First-principles data

formula	symmetry	case	theory	remark	result
rutile GeO2	P42/mnm	Cd on Ge's site, charge -1, spin 1/2, about D2h symmetry, nucleus: O with 2 Ge at 1.79 Å and 1 Cd at 2.11 Å, 2.11 Å from the atom with the most spin, mean of 2 alike	HSE06 hybrid DFT	the sign means little, as η is near 1	quadrupole coupling eQVzz/h of ¹⁷O 6.64 MHz; field-gradient asymmetry η 0.91
Pt(111) with adsorbed CH₃I	-	-	detailed balance with unit sticking on rev-vdW-DF2	this method missed its lab check on binding energies	log10 of the desorption rate constant in s⁻¹ (200 °C) 4.7; log10 of the desorption rate constant in s⁻¹ (300 °C) 6.5; log10 of the desorption rate constant in s⁻¹ (400 °C) 7.7
monoclinic HfO₂	-	S_O–Vac_O, first O site 3-coordinate by Hf, mean 2.08 Å, second O site 3-coordinate by Hf, mean 2.08 Å, spin-only moments 1 μB (charge +3) and 0 μB (charge +2), charge +2 in a higher-lying local minimum	HSE06 hybrid DFT	it has rearranged away from the named sites; one charge is never the lowest (negative U); the host also self-traps holes; such energies were too low in their lab check	vertical emission energy if radiative (hole capture at charge +2) 0.09 eV; vertical photoionization energy (hole release from charge +3) 2.39 eV
amorphous In-Ga-Zn-O (In:Ga:Zn = 1:3:2)	-	Ga atom (neighbours O at 1.82, 1.83, 1.85 and 1.89 Å; nearest metal In at 3.01 Å; 4.78 Å from the defect) at an O vacancy holding one H (charge 0; as H on metal; the missing O was bonded to 1 In and 2 Ga; nearest metals Ga at 1.8 Å, Ga at 2.0 Å, In at 2.4 Å, Zn at 3.3 Å and In at 3.6 Å)	HSE06 on r²SCAN geometries	not checked against measurements; a learned potential made the glass; this method's Ga and In couplings were 30 to 70% too small in two measured radicals; the isotropic part lacks core polarization; this form is never the stable one in HSE06	isotropic ⁶⁹Ga hyperfine coupling 33.9 MHz; principal ⁶⁹Ga hyperfine value (smallest in size) 32.2 MHz; principal ⁶⁹Ga hyperfine value (middle in size) 33.6 MHz; principal ⁶⁹Ga hyperfine value (largest in size) 35.8 MHz